compound	system	theory	center-to-ligand Te-S separation [Å]	∠S–Te–S [deg]
gaseous Te(SH)2⁻	doublet, anion of: bis(sulfanyl)tellurium	ωB97X-D3(BJ)	2.585	150
gaseous TeS2⁻	doublet, anion of: tellurium disulfide	ωB97X-D3(BJ)	2.269	111